Ba2AuScO6 [Fm-3m, No. 225] by r2SCAN meta-GGA → energy above the convex hull 1 meV atom⁻¹, E_coh per atom 5.17 eV atom⁻¹, calculated density 7.41 g/cm3, formation energy per atom including spin-orbit coupling -2.337 eV atom⁻¹